Formula, Space group, System, Theory, Remark, Result
Ti3Cu4Si2, No. 189, -, PBEsol, -, bulk modulus B 163 GPa
Ga2PAs, No. 29, "(100) facet, 10.2 Å thin film", r2SCAN, -, specific surface energy 0.63 J m⁻²
Au3In4, No. 12, "Au_{i}×, periodic cell with 28 atoms", r2SCAN, -, density of states within about 0.4 eV of the Fermi energy 0.328 states/eV per atom
ScHf2Zr4Ti, No. 123, "vanadium substituting for titanium, 1 in every 4 substituted", HSE06, -, density of states within about 0.4 eV of the Fermi energy 1.007 states/eV per atom; largest atomic spin magnetic moment 2.661 μB
RuIr2Co, No. 123, "(110) facet, 3.8 Å thin film", MACE-MPA-0 (machine-learned potential), -, specific surface energy 2.65 J m⁻²
NiAuSnSb, -, "(11-20) thin film, roughly 10 angstroms thick, using the ordered phase's crystallographic axes, outermost tin atoms replaced by germanium", HSE06, -, vacuum work function 4.71 eV
FePd5, -, "(010) thin film, t ≈ 11 Å, outermost Pd atoms replaced with Cu", r2SCAN, -, vacuum work function 4.17 eV
BaCu2Si, No. 59, "(100) facet, 8.3 Å thin film", r2SCAN, doubtful, density of states within about 0.2 eV of the Fermi energy 0.461 states/eV per atom